Within DFT (r2SCAN), the calcium zinc copper oxide Ca₂ZnCuO₄ (space group Cmmm) is found to have a volume per atom of 12.0 Å³/atom. the copper tin antimonide CuSn₂Sb₃ (space group Cm) (biaxially strained by -1% in the (001) plane) was studied in PET-OMat-S (machine-learned potential), where its volume per atom equals 32.2 Å³/atom. Within DFT (r2SCAN), the Ni-Cu-Ga compound Ni₅CuGa₄ (space group P4/mmm) (biaxially strained by -0.8% in the (001) plane) is found to have a volume per atom of 11.7 Å³/atom. Within SevenNet-l3i5 (machine-learned potential), Cd5SSeTe3 (space group R3m) (R3m order with 21% unlike pairs) is found to have a volume per atom of 32.9 Å³/atom. the uranium cobalt boride UCo₄B (space group P6/mmm) was studied in MACE-MPA-0 (machine-learned potential), where its volume per atom equals 12.0 Å³/atom. CaGe₂S₃ (space group P3̄m1) was studied in DFT (r2SCAN), where its volume per atom equals 21.1 Å³/atom. CaFMgP (space group P4/nmm) was studied in SCAN+rVV10, where its volume per atom equals 17.6 Å³/atom. B8 beryllium selenide (external pressure of 4 GPa) was studied in hybrid DFT (HSE06), where its volume per atom equals 14.0 Å³/atom. ordered In₀.₄Ga₀.₆P (space group Imm2) was studied in GFN1-xTB (tight binding), where its volume per atom equals 23.6 Å³/atom. CCo₂P₂Sr₂ (space group C2/m) was studied in DFT (PBEsol), where its volume per atom equals 16.9 Å³/atom. the Ta-Pd-Ag-Au compound Ta₄Pd₄AgAu₃ (space group C2) was studied in DFT (PBEsol), where its volume per atom equals 15.9 Å³/atom. Within PET-MAD-S 1.6 (machine-learned potential), Li₂S₃Si (space group Cmc2₁) is found to have a volume per atom of 19.6 Å³/atom. Within PET-OMAD-S+D3(BJ) (machine-learned potential), the strontium gallium arsenide Sr₃Ga₂As₄ (space group C2/c) is found to have a volume per atom of 25.2 Å³/atom. Within PET-OMat-S (machine-learned potential), ordered HfSi₁.₂₅Ge₀.₇₅ (space group Cm) is found to have a volume per atom of 17.0 Å³/atom. Within DFT (PBEsol), B20 chromium monogermanide (noncoplanar tetrahedral spin state) is found to have a volume per atom of 12.9 Å³/atom. Hg₃Mg₂S₄Se (space group Imm2) was studied in MACE-MPA-0 (machine-learned potential), where its volume per atom equals 26.3 Å³/atom.